When the metathesis reaction IrH2F4 + AlH3 → IrH3F3 + AlH2F in the gas phase is calculated with ωB97X-D3(BJ) (remark: a species has a lower, rearranged form), the length of the first reactant's iridium–fluorine bond undergoing reaction is 1.89 Å, the BO_Mayer(Ir–F) of the reacting bond in reactant 1 is 0.82 and the Hirshfeld charge of Ir in the first reactant is 0.66 e.

We ran ωB97X-D3(BJ) on the gas-phase reaction Ir(CH3O)2F4 + CH3OH → Ir(CH3O)3F3 + HF and found that its length of the first reactant's iridium–fluorine bond undergoing reaction is 1.87 Å, its BO_Mayer(Ir–F) of the reacting bond in reactant 1 is 0.83, its Hirshfeld charge of Ir in the first reactant is 0.71 e, its reacting H-O bond distance in reactant 2 is 0.96 Å and its Mayer bond order of the reacting H-O bond in the second reactant is 0.98.

When the prereaction complex for the ligand exchange IrHF5(g) + BH3(g) → IrH2F4(g) + BH2F(g) (spin quartet) is calculated with ωB97X-D3(BJ), the d(Ir–F) for the bond broken by the reaction is 2.03 Å, the Mayer bond order of the Ir–F bond broken in the reaction is 0.41, the d(B–H) for the bond broken by the reaction is 1.53 Å, the Mayer bond order of the B–H bond broken in the reaction is 0.50, the Ir-H internuclear distance for the bond formed in going from reactants to products is 2.61 Å and the Ir-H Mayer bond order (bond formed by the reaction) is 0.00.